Calculated properties

r2SCAN+rVV10 predicts that KLu2Te6 in P4mm has an E_form of -1.02 eV atom⁻¹.

r2SCAN gives W2MoSe6 in P-62m a CBM effective mass of 0.67 m_0.

a learned potential, Reuss's bound at 300 K, on a structure that the potential relaxed and DFT didn't predicts that Cr8Al3B6 in Cmmm has a Reuss-averaged bulk modulus BR at 300 K (ML potential) of 185 GPa.

r2SCAN+rVV10 predicts that RbAuCl3 in C2/m has a magnetic moment per atom of 0.00 μB per atom.

r2SCAN gives LiLa3O in Pm-3m (nonmagnetic calculation) an E_form of -1.16 eV atom⁻¹.

HSE06 gives Li2Mg2O(O2)2 in P-3m1 a computed minimum direct energy gap of 4.13 eV.

r2SCAN gives Na2Ba2UO2S4 in P-1 a magnetic moment per atom of 0.00 μB per atom.

r2SCAN predicts that magnesium dicarbide in P4_2/mnm has a magnetic moment per atom of 0.00 μB per atom.